At the HSE06 level, orthorhombic Rb4O8I3Cl (Imm2) shows a mean separation ⟨d⟩ between iodine and its 2 closest neighbors of 1.859 Å.
At the r²SCAN+D3(BJ) level, triclinic Bi2I5Br (P1) shows a mean separation ⟨d⟩ between iodine and its 2 closest neighbors of 3.086 Å.